crystal	case	method	remark	result
a 3-atom Au cluster on bare α-Al2O3(0001)	lowest heaped or upright form	r2SCAN+rVV10	-	closest Au···Au contact within the cluster 2.53 Å; nearest-neighbour distance to surface O 2.11 Å; Σq_Bader over the cluster atoms -0.16 e; net spin magnetisation of the cluster by Hirshfeld partitioning 0.8 μ_B; E_adh (vs. isolated cluster at its as-adsorbed geometry, positive if bound) 2.77 eV
Au_5 cluster on graphene	lowest-energy 2D structure, lying flat	r2SCAN+rVV10	-	closest Au···Au contact within the cluster 2.59 Å; nearest-neighbour distance to surface C 3.40 Å; Σq_Bader over the cluster atoms 0.00 e; net spin magnetisation of the cluster by Hirshfeld partitioning 0.8 μ_B; E_adh (vs. isolated cluster at its as-adsorbed geometry, positive if bound) 1.02 eV
Au_2 cluster on the clean TaC(100) surface	lowest-energy 2D structure, lying flat	r2SCAN+rVV10	-	closest Au···Au contact within the cluster 2.79 Å; nearest-neighbour distance to surface C 2.59 Å; Σq_Bader over the cluster atoms -0.93 e; net spin magnetisation of the cluster by Hirshfeld partitioning 0.0 μ_B; E_adh (vs. isolated cluster at its as-adsorbed geometry, positive if bound) 3.98 eV
a 3-atom Au cluster on bare WC(0001), ending in W	lowest flat-lying form	r2SCAN+rVV10	-	closest Au···Au contact within the cluster 2.90 Å; nearest-neighbour distance to surface W 2.66 Å; Σq_Bader over the cluster atoms -1.56 e; net spin magnetisation of the cluster by Hirshfeld partitioning 0.0 μ_B; E_adh (vs. isolated cluster at its as-adsorbed geometry, positive if bound) 9.04 eV
Au_3 cluster on the clean wurtzite ZnO(10-10) surface	lowest-energy 2D structure, lying flat	r2SCAN+rVV10	the flat form isn't level	closest Au···Au contact within the cluster 2.55 Å; nearest-neighbour distance to surface O 2.13 Å; Σq_Bader over the cluster atoms -0.13 e; net spin magnetisation of the cluster by Hirshfeld partitioning 0.6 μ_B; E_adh (vs. isolated cluster at its as-adsorbed geometry, positive if bound) 3.85 eV
Au_6 on fully CH3-terminated Si(111) (one CH3 on each top Si atom)	most stable 3D or vertical isomer	r2SCAN+rVV10	-	closest Au···Au contact within the cluster 2.59 Å; nearest-neighbour distance to surface H 2.49 Å; Σq_Bader over the cluster atoms -0.08 e; net spin magnetisation of the cluster by Hirshfeld partitioning 0.0 μ_B; E_adh (vs. isolated cluster at its as-adsorbed geometry, positive if bound) 0.90 eV
adsorbed Au cluster of size n = 6 on Ru(0001)	lowest-energy 2D structure, lying flat	r2SCAN+rVV10	the program warned about an electronic state	closest Au···Au contact within the cluster 2.78 Å; nearest-neighbour distance to surface Ru 2.67 Å; Σq_Bader over the cluster atoms -1.22 e; net spin magnetisation of the cluster by Hirshfeld partitioning 0.0 μ_B; E_adh (vs. isolated cluster at its as-adsorbed geometry, positive if bound) 12.19 eV
Au_2 cluster on a 1T-HfS2 monolayer	lowest-energy 2D structure, lying flat	r2SCAN+rVV10	-	closest Au···Au contact within the cluster 2.56 Å; nearest-neighbour distance to surface S 2.37 Å; Σq_Bader over the cluster atoms -0.11 e; net spin magnetisation of the cluster by Hirshfeld partitioning 0.0 μ_B; E_adh (vs. isolated cluster at its as-adsorbed geometry, positive if bound) 1.35 eV